H_i near the o-Hf₀.₅Zr₀.₅O₂(100)/a-Al₂O₃ interface, 1.4 Å into the orthorhombic Hf0.5Zr0.5O2 from interface 1, bonded to 1 O + 1 Zr at charge +1, bonded to 2 Hf + 1 Zr at charge -2 / HSE06 hybrid DFT (remark: one site in one model; one charge is only metastable; this method missed its lab check) / ε(-1/-2) − E_VBM (orthorhombic Hf₀.₅Zr₀.₅O₂): 5.90 eV / (-1/-2) transition level below the conduction band minimum of orthorhombic Hf₀.₅Zr₀.₅O₂: -0.34 eV / thermodynamic transition level ε(-1/-2) relative to the valence band maximum of amorphous Al₂O₃: 5.60 eV / (-1/-2) charge transition level below the CBM of amorphous Al₂O₃: -0.16 eV
hexagonal WC [P6̄m2], interstitial Br, lowest-energy site, Br kicks out C and occupies its site, Br coordinated by 6 W and 9 C, host C displaced off-lattice, Br referenced to gas-phase Br₂ / r2SCAN meta-GGA (remark: not checked against measurements; the small cell strains the interstitial, raising its energy) / solution energy without ZPE correction: 10.84 eV / E_sol (with ZPE): 10.89 eV